Simulation summary

[r²SCAN+rVV10] K2HgSnTe4 in I-42m: theoretical Eg (direct) = 0.95 eV
[HSE06] La4Hf3O12 in P-1: theoretical Eg (direct) = 5.82 eV, theoretical band gap including spin-orbit coupling = 5.65 eV, mass per unit volume = 7.59 g/cc, energy relative to competing phases = 51 meV atom⁻¹
[r²SCAN] CuSc5S8 in F-43m: theoretical Eg (direct) = 1.23 eV
[HSEsol] BPH in Cm: theoretical Eg (direct) = 2.89 eV, mass per unit volume = 2.13 g/cc, energy relative to competing phases = 49 meV atom⁻¹